{"compound": "gallium nitride", "space_group": "P6_3mc", "system": "(10-10) inversion domain boundary with the IDB* structure, with a periodicity of 30 Å", "method": "TASK on r2SCAN geometries", "remark": "not checked against measurements", "calculated band gap without the fault [eV]": 3.110}
{"compound": "indium arsenide", "space_group": "F-43m", "system": "intrinsic stacking fault (ISF) on (111), ε∥ = +2% (biaxial, in-plane, tension positive), repeat distance 49 Å", "method": "DFT (r2SCAN)", "remark": "not checked against measurements", "calculated band gap without the fault [eV]": 0.204}
{"compound": "carbon", "space_group": "Fd-3m", "system": "CTB on (111), εzz = −3% (z ∥ plane normal), enthalpy at the corresponding fixed σzz, repeat distance 36 Å", "method": "HSE06 on r2SCAN geometries", "remark": "not checked against measurements", "calculated band gap without the fault [eV]": 5.276}
{"compound": "silicon", "space_group": "Fd-3m", "system": "intrinsic stacking fault (ISF) on (111), εzz = −3% (z ∥ plane normal), enthalpy at the corresponding fixed σzz, repeat distance 52 Å", "method": "HSE06 on r2SCAN geometries", "remark": "not checked against measurements", "calculated band gap without the fault [eV]": 0.846}